{"formula": "amorphous form of InGaZnO₄", "case": "In atom (bonded to 5 O at 2.06 to 2.24 Å), non-defective cell, melt-quench realization 5", "xc": "r2SCAN with semicore states", "remark": "such values missed their lab check, which had only other elements; a learned potential made the glass", "quadrupole coupling C_Q of ¹¹⁵In [MHz]": 348}
{"formula": "non-crystalline HfO₂ carrying 6.7 OH per nm² of surface", "case": "N atom (bonded to N and C, and to Hf of the surface) of intact adsorbed benzotriazole, at a coverage of 0.84/nm²", "xc": "r2SCAN ΔSCF on r2SCAN+rVV10 geometries", "remark": "its lab check passed, but had no case like this; one small patch, and a learned potential made the glass", "core-level N 1s binding energy (from the vacuum level of the adsorbate-free surface, calibrated to one measured line) [eV]": 404.65}